{"compound": "Ag2InGaTe2Se2", "space_group": "No. 5", "system": "O interstitial (O_i)", "method": "r2SCAN+rVV10, against HSE06's band edges", "defect's acceptor level, above the valence-band top [eV]": 1.13, "defect's deepest level, from the nearer band edge [eV]": 0.02}
{"compound": "silver zinc indium sulfide (Ag2ZnIn2S5)", "space_group": "No. 8", "system": "substitutional Si impurity at the S site (SiS)", "method": "r2SCAN, against HSE06's band edges", "defect's acceptor level, above the valence-band top [eV]": 1.22, "defect's deepest level, from the nearer band edge [eV]": 0.02}
{"compound": "wurtzite GaN", "space_group": "P63mc", "system": "Be on Ga's site", "method": "a hydrogen-like model (on r2SCAN's band mass)", "remark": "a hydrogen-like estimate", "defect's acceptor level, above the valence-band top [eV]": 0.14, "defect's deepest level, from the nearer band edge [eV]": 0.14}
{"compound": "magnesium zinc telluride (MgZn4Te5)", "space_group": "No. 156", "system": "substitutional Au impurity at the Mg site (AuMg)", "method": "r2SCAN+rVV10, against HSE06's band edges", "defect's acceptor level, above the valence-band top [eV]": 0.76, "defect's deepest level, from the nearer band edge [eV]": 0.76}
{"compound": "tin niobium oxide (SnNbO4)", "space_group": "No. 8", "system": "S interstitial (S_i)", "method": "r2SCAN, against HSE06's band edges", "defect's acceptor level, above the valence-band top [eV]": 1.31, "defect's deepest level, from the nearer band edge [eV]": 0.59}
{"compound": "magnesium cadmium telluride (MgCd3Te4)", "space_group": "No. 215", "system": "substitutional As impurity at the Te site (AsTe)", "method": "r2SCAN+rVV10, against HSE06's band edges", "defect's acceptor level, above the valence-band top [eV]": 0.41, "defect's deepest level, from the nearer band edge [eV]": 0.41, "peak of the defect's emission [eV]": 1.25, "defect's classical barrier to capture [eV]": 1.17}
{"compound": "indium aluminum antimonide (In7AlSb8)", "space_group": "No. 216", "system": "substitutional Sn impurity at the Sb site (SnSb)", "method": "a hydrogen-like model (on r2SCAN+rVV10's band mass)", "remark": "a hydrogen-like estimate", "defect's acceptor level, above the valence-band top [eV]": 0.03, "defect's deepest level, from the nearer band edge [eV]": 0.03}
{"compound": "tetragonal perovskite SrHfO3", "system": "substitutional Y impurity at the Hf site (YHf)", "method": "r2SCAN, against HSE06's band edges", "defect's acceptor level, above the valence-band top [eV]": 0.94, "defect's deepest level, from the nearer band edge [eV]": 0.94}